Simulation summary

orthorhombic YbSi [Cmcm, #63] by MACE-MPA-0 (machine-learned potential) -> lowest optical phonon at the zone centre (negative if imaginary) 69.56 cm⁻¹
tetragonal GeCuTe2 [P4/mmm, #123] by PET-OMat-S (machine-learned potential) -> lowest optical phonon at the zone centre (negative if imaginary) -31.60 cm⁻¹
Pd3Ir [Pm-3m] by DFT-PBEsol -> lowest optical phonon at the zone centre (negative if imaginary) 142.6 cm⁻¹
tetragonal MoPt [P4/mmm, #123] by PET-OMAD-S (machine-learned potential) -> lowest optical phonon at the zone centre (negative if imaginary) 134.9 cm⁻¹
trigonal InAlSb2 [P3m1, #156] by DFT-PBE -> lowest optical phonon at the zone centre (negative if imaginary) 37.48 cm⁻¹
tetragonal CdSnP2 [P-4m2, #115], pressurized to 2 GPa by MACE-MPA-0 (machine-learned potential) -> lowest optical phonon at the zone centre (negative if imaginary) 53.86 cm⁻¹
Hg6STe5 [P-4m2] by Stillinger-Weber (force field) -> lowest optical phonon at the zone centre (negative if imaginary) 25.61 cm⁻¹
trigonal SnO2 [P3_221, #154], in the TiO2 lattice by DFT-PBE -> lowest optical phonon at the zone centre (negative if imaginary) 78.83 cm⁻¹